We ran SG4 on TiLi2Cl6 (space group R-3, rhombohedral) and found that its ε∞ (isotropic average) is 3.693, its polarization-averaged long-wavelength refractive index is 1.922 and its birefringence n∥ − n⊥ relative to the optic axis is -0.168. We ran r2SCAN meta-GGA on InYCO (space group R-3m, rhombohedral) (remark: doubtful) and found that its ε∞ (isotropic average) is 7.989 and its polarization-averaged long-wavelength refractive index is 2.826. We ran DFT (PBEsol) on PdRb2AsP (space group P21/m, monoclinic) (remark: doubtful) and found that its ε∞ (isotropic average) is 7.623 and its polarization-averaged long-wavelength refractive index is 2.761. When In2P2S2Te5Se (space group P1) (+1% uniaxial strain along [010]) is calculated with DFT (PBEsol) (remark: doubtful), the ε∞ (isotropic average) is 12.29 and the polarization-averaged long-wavelength refractive index is 3.505. When RbAlBr6 (space group P1) is calculated with r2SCAN meta-GGA, the ε∞ (isotropic average) is 2.771 and the polarization-averaged long-wavelength refractive index is 1.665. We ran r2SCAN meta-GGA on PdK2S2 (space group Cmc21, orthorhombic) and found that its ε∞ (isotropic average) is 5.048 and its polarization-averaged long-wavelength refractive index is 2.247. When HfPbO3 (space group Ima2, orthorhombic) is calculated with PBEsol+U, the ε∞ (isotropic average) is 5.709 and the polarization-averaged long-wavelength refractive index is 2.389. When LiTaO3 (space group Pm-3m) is calculated with DFT (PBEsol), the ε∞ (isotropic average) is 5.298, the polarization-averaged long-wavelength refractive index is 2.302 and the birefringence n∥ − n⊥ relative to the optic axis is 0.000. Experiment gives LiTaO3 (R3c) an electronic permittivity of 4.527 (single crystal, along c, 300 K, polarized infrared reflectivity), a refractive index of 2.18 (single crystal, at 633 nm, listed as n0) and a size of the birefringence of 0.002 (stoichiometric, negative sign). When PtTl2Cl6 (space group Fm-3m, cubic) is calculated with DFT (PBEsol), the ε∞ (isotropic average) is 4.583, the polarization-averaged long-wavelength refractive index is 2.141 and the birefringence n∥ − n⊥ relative to the optic axis is 0.000. When ordered Mg0.5Zn0.5Se0.25Te0.75 (space group Cm, monoclinic) is calculated with DFT (PBEsol) (remark: doubtful), the ε∞ (isotropic average) is 6.949 and the polarization-averaged long-wavelength refractive index is 2.636. When AuAg2LiNa2C6 (space group C2, monoclinic) is calculated with r2SCAN+D4, the ε∞ (isotropic average) is 3.794 and the polarization-averaged long-wavelength refractive index is 1.948. When MgLiBN2 (space group I-4m2, tetragonal) is calculated with BLYP, the ε∞ (isotropic average) is 3.055, the polarization-averaged long-wavelength refractive index is 1.748 and the birefringence n∥ − n⊥ relative to the optic axis is 0.253. When Ta2SrO6 (space group C2/m, monoclinic) is calculated with DFT (PBEsol), the ε∞ (isotropic average) is 3.894 and the polarization-averaged long-wavelength refractive index is 1.973. When TaRbO3 (space group Pm-3m, cubic) (with the lattice vectors of KTaO3) is calculated with DFT (PBEsol), the ε∞ (isotropic average) is 5.773, the polarization-averaged long-wavelength refractive index is 2.403 and the birefringence n∥ − n⊥ relative to the optic axis is 0.000. We ran DFT (PBEsol) on BiAgBaTe3 (space group P21/m, monoclinic) (remark: doubtful) and found that its ε∞ (isotropic average) is 12.63, its direction-averaged lattice contribution to the thermal conductivity at room temperature is 0.868 W/m·K, its isotopically pure lattice thermal conductivity κ_pure at room temperature, averaged over x, y and z is 0.870 W/m·K and its polarization-averaged long-wavelength refractive index is 3.553. We ran GAM on ordered Sc1.5Ga0.5YN3 (space group P-6m2, hexagonal) and found that its ε∞ (isotropic average) is 7.295 and its polarization-averaged long-wavelength refractive index is 2.701.